a-InGaZnO4 (low density, 5.24 g/cc), Zn atom (bonded to 4 O; 2.64 Å from the defect) at interstitial H (charge -1; as H on metal; nearest metals In at 1.8 Å, In at 1.9 Å, Zn at 2.6 Å, Ga at 2.8 Å and In at 3.4 Å) by LAK on r2SCAN geometries (remark: such values missed their lab check; a learned potential made the glass; usually not the lowest form at this charge; includes a lasting rearrangement of the glass) → ⁶⁷Zn quadrupolar coupling constant C_Q 19.7 MHz